Computed values

Calculations on W2TiMoSe8 [P3m1] with DFT-r2SCAN (remark: doubtful: it includes the strain energy of another functional's geometry) yield a formation energy of -0.76 eV per atom.